{"formula": "K2SiN2", "sg": "No. 72", "xc": "r2SCAN meta-GGA", "3p-projected electron count per K site in the occupied bands": 5.9, "occupied K 3p band centre relative to the VBM [eV]": -14.74, "3p-projected electron count per Si site in the occupied bands": 1.1, "occupied Si 3p band centre relative to the VBM [eV]": -4.12, "2p-projected electron count per N site in the occupied bands": 4.6, "occupied N 2p band centre relative to the VBM [eV]": -2.60}
{"formula": "Ag2Te2S5", "sg": "No. 46", "xc": "r2SCAN+rVV10", "4d-projected electron count per Ag site in the occupied bands": 9.8, "occupied Ag 4d band centre relative to the VBM [eV]": -3.12, "5s-projected electron count per Te site in the occupied bands": 1.8, "occupied Te 5s band centre relative to the VBM [eV]": -12.06, "5p-projected electron count per Te site in the occupied bands": 3.1, "3p-projected electron count per S site in the occupied bands": 4.6}
{"formula": "V2Ir9Pt", "sg": "No. 123", "xc": "r2SCAN meta-GGA", "3d-projected electron count per V site in the occupied bands": 3.8, "DOS-weighted average of E − EF over occupied V 3d states [eV]": -2.58, "5d-projected electron count per Ir site in the occupied bands": 7.9, "DOS-weighted average of E − EF over occupied Ir 5d states [eV]": -3.67, "5d-projected electron count per Pt site in the occupied bands": 8.8, "DOS-weighted average of E − EF over occupied Pt 5d states [eV]": -4.12}
{"formula": "Hf2ZrNiRh2Al3", "sg": "No. 38", "xc": "r2SCAN meta-GGA", "4d-projected electron count per Rh site in the occupied bands": 8.3, "DOS-weighted average of E − EF over occupied Rh 4d states [eV]": -3.19, "3p-projected electron count per Al site in the occupied bands": 2.4, "DOS-weighted average of E − EF over occupied Al 3p states [eV]": -3.09}
{"formula": "NbPdPtAl", "sg": "No. 99", "xc": "r2SCAN meta-GGA", "3p-projected electron count per Al site in the occupied bands": 2.2, "DOS-weighted average of E − EF over occupied Al 3p states [eV]": -5.00}
{"formula": "PbFeCr2F8", "sg": "No. 2", "xc": "r2SCAN+U", "6s-projected electron count per Pb site in the occupied bands": 1.9, "occupied Pb 6s band centre relative to the VBM [eV]": -6.81, "6p-projected electron count per Pb site in the occupied bands": 0.6, "occupied Pb 6p band centre relative to the VBM [eV]": -5.99, "3d-projected electron count per Fe site in the occupied bands": 6.1, "occupied Fe 3d band centre relative to the VBM [eV]": -3.65}
{"formula": "CaCO3", "sg": "P-1", "xc": "r2SCAN meta-GGA", "2p-projected electron count per C site in the occupied bands": 1.4, "occupied C 2p band centre relative to the VBM [eV]": -5.93, "2p-projected electron count per O site in the occupied bands": 4.9, "occupied O 2p band centre relative to the VBM [eV]": -3.07}
{"formula": "VFe5Al4", "sg": "No. 123", "xc": "r2SCAN meta-GGA", "3d-projected electron count per V site in the occupied bands": 3.9, "DOS-weighted average of E − EF over occupied V 3d states [eV]": -3.00, "3d-projected electron count per Fe site in the occupied bands": 6.9, "DOS-weighted average of E − EF over occupied Fe 3d states [eV]": -2.58, "3p-projected electron count per Al site in the occupied bands": 2.5, "DOS-weighted average of E − EF over occupied Al 3p states [eV]": -4.19}
{"formula": "La2GeAt2", "sg": "No. 166", "xc": "r2SCAN+rVV10", "4p-projected electron count per Ge site in the occupied bands": 3.3, "occupied Ge 4p band centre relative to the VBM [eV]": -0.53, "6p-projected electron count per At site in the occupied bands": 5.2, "occupied At 6p band centre relative to the VBM [eV]": -2.72}
{"formula": "La2Ni3RuAs4", "sg": "P-4m2", "xc": "r2SCAN meta-GGA", "5d-projected electron count per La site in the occupied bands": 2.3, "4f-projected electron count per La site in the occupied bands": 0.2, "DOS-weighted average of E − EF over occupied La 4f states [eV]": -2.04, "3d-projected electron count per Ni site in the occupied bands": 8.9, "DOS-weighted average of E − EF over occupied Ni 3d states [eV]": -2.28, "4d-projected electron count per Ru site in the occupied bands": 7.4}
{"formula": "Ca2Ag2Al", "sg": "No. 71", "xc": "r2SCAN meta-GGA", "4d-projected electron count per Ag site in the occupied bands": 9.8, "DOS-weighted average of E − EF over occupied Ag 4d states [eV]": -5.26, "3p-projected electron count per Al site in the occupied bands": 3.3, "DOS-weighted average of E − EF over occupied Al 3p states [eV]": -1.77}
{"formula": "Ba4GeSi", "sg": "No. 166", "xc": "r2SCAN meta-GGA", "3p-projected electron count per Si site in the occupied bands": 4.4, "occupied Si 3p band centre relative to the VBM [eV]": -0.84}
{"formula": "MgIr2Zn3Si2", "sg": "No. 156", "xc": "r2SCAN meta-GGA", "5d-projected electron count per Ir site in the occupied bands": 8.4, "DOS-weighted average of E − EF over occupied Ir 5d states [eV]": -3.54, "3d-projected electron count per Zn site in the occupied bands": 10, "DOS-weighted average of E − EF over occupied Zn 3d states [eV]": -7.52, "3p-projected electron count per Si site in the occupied bands": 3.3, "DOS-weighted average of E − EF over occupied Si 3p states [eV]": -4.25}
{"formula": "BaMg2N2", "sg": "No. 164", "xc": "r2SCAN meta-GGA", "5p-projected electron count per Ba site in the occupied bands": 5.9, "occupied Ba 5p band centre relative to the VBM [eV]": -12.36, "2p-projected electron count per N site in the occupied bands": 5.0, "occupied N 2p band centre relative to the VBM [eV]": -1.20}
{"formula": "La2TiPt3Ga4", "sg": "No. 115", "xc": "r2SCAN meta-GGA", "5d-projected electron count per La site in the occupied bands": 2.1, "DOS-weighted average of E − EF over occupied La 5d states [eV]": -2.53, "4f-projected electron count per La site in the occupied bands": 0.2, "DOS-weighted average of E − EF over occupied La 4f states [eV]": -1.75, "3d-projected electron count per Ti site in the occupied bands": 2.8, "DOS-weighted average of E − EF over occupied Ti 3d states [eV]": -1.25}
{"formula": "RbGe2SiP3", "sg": "Pmc21", "xc": "r2SCAN+rVV10", "3p-projected electron count per P site in the occupied bands": 3.7, "occupied P 3p band centre relative to the VBM [eV]": -3.01}
{"formula": "BaSr19", "sg": "P4/mmm", "xc": "r2SCAN meta-GGA", "5p-projected electron count per Ba site in the occupied bands": 6.0, "DOS-weighted average of E − EF over occupied Ba 5p states [eV]": -14.75}
{"formula": "AlBr3·6H2O", "sg": "R-3c", "xc": "r2SCAN+rVV10", "4p-projected electron count per Br site in the occupied bands": 5.6, "occupied Br 4p band centre relative to the VBM [eV]": -0.94}
{"formula": "La2Zn15Ga2", "sg": "R-3m", "xc": "r2SCAN meta-GGA", "5d-projected electron count per La site in the occupied bands": 3.3, "DOS-weighted average of E − EF over occupied La 5d states [eV]": -2.44, "4f-projected electron count per La site in the occupied bands": 0.2, "DOS-weighted average of E − EF over occupied La 4f states [eV]": -1.66, "3d-projected electron count per Zn site in the occupied bands": 10, "DOS-weighted average of E − EF over occupied Zn 3d states [eV]": -7.91}
{"formula": "Zr9TiIn2", "sg": "P4/mmm", "xc": "r2SCAN meta-GGA", "5p-projected electron count per In site in the occupied bands": 2.5, "DOS-weighted average of E − EF over occupied In 5p states [eV]": -2.32}
{"formula": "MgZn", "sg": "No. 65", "xc": "r2SCAN meta-GGA", "3d-projected electron count per Zn site in the occupied bands": 10, "DOS-weighted average of E − EF over occupied Zn 3d states [eV]": -7.68}
{"formula": "La3Rh2Ir", "sg": "No. 12", "xc": "r2SCAN meta-GGA", "5d-projected electron count per Ir site in the occupied bands": 8.1, "DOS-weighted average of E − EF over occupied Ir 5d states [eV]": -2.38}
{"formula": "Sr2AuGa3Sn4", "sg": "No. 115", "xc": "r2SCAN meta-GGA", "5s-projected electron count per Sn site in the occupied bands": 1.4, "DOS-weighted average of E − EF over occupied Sn 5s states [eV]": -7.47, "5p-projected electron count per Sn site in the occupied bands": 2.9, "DOS-weighted average of E − EF over occupied Sn 5p states [eV]": -3.18}
{"formula": "Tl2CrU2S6", "sg": "No. 12", "xc": "r2SCAN+rVV10", "5f-projected electron count per U site in the occupied bands": 3.0, "DOS-weighted average of E − EF over occupied U 5f states [eV]": -0.89, "3p-projected electron count per S site in the occupied bands": 4.5, "DOS-weighted average of E − EF over occupied S 3p states [eV]": -3.59}